First-principles data

[RPA@r2SCAN] Hf3ZrCN3 (No. 221): E_form = -1.7 eV/atom
[DFT-PBEsol] Ca2Zn2SiAs (No. 187): E_form = -0.6 eV/atom
[hybrid DFT (HSE06)] Al2Se3 (I41md): E_form = -1.0 eV/atom; vs experiment: Al2Se3 (monoclinic, Cc): formation enthalpy -566.9 kJ/mol, or -1.175 eV/atom (298.15 K)
[DFT (r2SCAN)] Sn3Pb2SeTe4 (C2/m): E_form = -0.4 eV/atom
[r2SCAN+D3(BJ)-ATM] YSbV2O8 (I-4m2): E_form = -2.7 eV/atom
[r2SCAN+D3(BJ)] CsKScBiSe4 (P2/m): E_form = -1.4 eV/atom
[r2SCAN+D4] Cs3K2LiSb2 (No. 166): E_form = -0.6 eV/atom
[RPA@r2SCAN] BaLiN (I4mm) (remark: doubtful: it includes the strain energy of another functional's geometry): E_form = 0.0 eV/atom
[rVV10] V4ZrS5Se5 (No. 156): E_form = -0.9 eV/atom
[DFT-PBEsol] ZrPd4Pt4 (Cm): E_form = -0.5 eV/atom
[DFT-PBEsol] NiAgIn4 (No. 123): E_form = -0.1 eV/atom
[DFT (r2SCAN)] Ti2CoNi3Al6 (No. 107): E_form = -0.6 eV/atom
[DFT-PBEsol] Cd5ZnSe3STe2 (No. 8): E_form = -0.5 eV/atom
[DFT (r2SCAN)] Li2CN2 (lithium cyanamide) (No. 166): E_form = -0.8 eV/atom
[PET-MAD-S 1.6 (machine-learned potential)] V4LiCuC2 (No. 187): E_form = -0.3 eV/atom
[DFT (LDA)] InScN2 (No. 122) (remark: doubtful: it includes the strain energy of another functional's geometry): E_form = -1.2 eV/atom
[MACE-MPA-0 (machine-learned potential)] MgCdZnSe3 (No. 156): E_form = -0.9 eV/atom
[DFT-PBEsol] ScAl3O6 (No. 187): E_form = -3.0 eV/atom
[DFT (r2SCAN)] WTi2ZrC4 (No. 160): E_form = -0.8 eV/atom
[hybrid DFT (HSE06)] BaInSiH (P3m1): E_form = -0.4 eV/atom
[rVV10] Hf2Sn3S4Se6 (No. 156): E_form = -0.8 eV/atom
[SOGGA11] SrMo2Si2C (No. 123): E_form = -0.3 eV/atom
[r2SCAN-L] WMo2AlC2 (P63/mmc) (remark: doubtful: it includes the strain energy of another functional's geometry): E_form = 0.0 eV/atom
[hybrid DFT (HSE06)] SrLaIr (No. 63): E_form = -0.5 eV/atom
[DFT (LDA)] Ti3NiRh2 (No. 123): E_form = -0.6 eV/atom
[DFT-PBEsol] La4InAgS8 (No. 216): E_form = -1.6 eV/atom
[r2SCAN+D3(BJ)] Bi2Se2IBr (Pm): E_form = -0.7 eV/atom
[DFT (r2SCAN)] NaSrAlH6 (No. 216): E_form = -0.4 eV/atom
[r2SCAN+rVV10] Zn7S3Te4 (Imm2) (remark: doubtful: it includes the strain energy of another functional's geometry): E_form = -0.7 eV/atom
[MACE-MPA-0 (machine-learned potential)] In3B3AlAs7 (No. 160): E_form = 0.2 eV/atom
[r2SCAN+SOC] Nb2Mo2CN3 (No. 156): E_form = -0.7 eV/atom
[SevenNet-0 (machine-learned potential)] Cs2Rb2OIBr (No. 107): E_form = -1.5 eV/atom